Simulation summary

kyanite (Al2SiO5) (space group P-1), aluminum-on-silicon antisite, site 2i at 0.31 0.29 0.67 | DD-RSH-CAM (remark: further charges may be stable) | emission FWHM at 300 K for electron capture in charge state 0 0.93 eV
Cu2BeSiS4 (space group I-42m), sulfur vacancy | r2SCAN with HSE06 band edges | emission linewidth at 300 K for hole capture by the -1 charge state 0.45 eV
MgO, manganese-on-magnesium substitution | r2SCAN with HSE06 band edges | emission FWHM at 300 K for electron capture in charge state +1 0.85 eV
SrGa2Ge2O8 (space group P2_1/c), nitrogen-on-oxygen substitution, site 4e at 0.26 0.63 0.0 | r2SCAN with HSE06 band edges | emission linewidth at 300 K for hole capture by the -1 charge state 0.71 eV
orthorhombic As2O5, manganese-on-arsenic substitution, site 4a at 0.12 0.03 0.28 | r2SCAN with HSE06 band edges | emission FWHM at 300 K for electron capture in charge state +1 0.65 eV
AlF3 (space group P4/nmm), F vacancy, site 8j at 0.12 0.12 0.09 | r2SCAN with HSE06 band edges | emission linewidth at 300 K for hole capture by the 0 charge state 1.02 eV
ZnAl2Se4 (space group I-4), N on Se's site | r2SCAN with HSE06 band edges | emission FWHM at 300 K for electron capture in charge state 0 0.43 eV
BaZn(CO3)F2 (space group P6_3/m), aluminum-on-zinc substitution | r2SCAN with HSE06 band edges | emission linewidth at 300 K for hole capture by the 0 charge state 1.19 eV
ZnRh2O4 (space group Fd-3m), fluorine-on-oxygen substitution | r2SCAN with HSE06 band edges | emission linewidth at 300 K for hole capture by the 0 charge state 0.40 eV
HfS2 (space group R-3m), niobium-on-hafnium substitution | r2SCAN+rVV10 with HSE06 band edges | emission linewidth at 300 K for hole capture by the 0 charge state 0.31 eV
Ag2BeSnSe4 (space group I-4), chromium-on-tin substitution | r2SCAN+rVV10 with HSE06 band edges | emission linewidth at 300 K for hole capture by the -1 charge state 0.26 eV
calcio-olivine (Ca2SiO4), aluminum-on-silicon substitution | HSE (remark: further charges may be stable) | emission FWHM at 300 K for electron capture in charge state 0 0.78 eV
Li4GeO4 (space group Cmcm), aluminum-on-germanium substitution | r2SCAN with HSE06 band edges (remark: further charges may be stable) | emission FWHM at 300 K for electron capture in charge state 0 0.75 eV
beta-Ga2O3, boron-on-gallium substitution, site 4i at 0.09 0 0.29 | r2SCAN with HSE06 band edges | emission FWHM at 300 K for electron capture in charge state +1 0.76 eV
α-GaF3, zinc-on-gallium substitution | r2SCAN with HSE06 band edges (remark: further charges may be stable) | emission FWHM at 300 K for electron capture in charge state 0 0.82 eV
monoclinic HfO2 (space group P21/c), Ti on Hf's site | r2SCAN with HSE06 band edges (remark: further charges may be stable) | emission linewidth at 300 K for hole capture by the -1 charge state 0.64 eV